First-principles data

GeReS3 (P21/c) by vdW-DF-cx → net magnetic moment μ 0.00 μB/atom